Computed values

PBEsol+DMFT gives the (110) surface plane of YZrCo2 in #123 (4.5 Å thick) a computed bandgap energy of 0.00 eV. HSE12 predicts that the (110) surface plane of Ca2LaCu4Ga2 in #12 (7.8 Å thick) has a computed bandgap energy of 0.00 eV. LDA predicts that the (11-20) surface plane of MgTi5 in #187 (7.3 Å thick) has a computed bandgap energy of 0.00 eV. HSE06 predicts that Zr2Ti2Fe2As3 in #38 has a computed bandgap energy of 0.00 eV.